Calculated properties

Crystal	Case	Functional	Remark	Absolute difference in E_vac between the top and bottom surfaces [eV]
a free-standing (112) film of 8 cation layers cut from tetragonal (P42/nmc) Hf0.5Zr0.5O2	indexed on a 3.6 × 3.6 × 5.2 Å cell, Hf and Zr in alternate planes, with 1 NH3 taken up on each face per 37 Å² cell	LDA on r2SCAN+rVV10 geometries	not checked against measurements; it may have no barrier to the lower form; sensitive to the arrangement of H; only metastable	0.16